[r2SCAN meta-GGA] near-interface oxygen vacancy in a-ZrO₂/a-Al₂O₃, at a depth of 0.3 Å in amorphous Al₂O₃ from interface 2, with 1 Al and 2 Zr nearest neighbors (remark: one site in one model; the defect moves or rebonds away from this site; not converged with the cell's size; a lower structure may be missing; the same calculation in HSE06 missed its lab check): thermodynamic transition level ε(+2/0) relative to the valence band maximum of amorphous ZrO₂ = 3.90 eV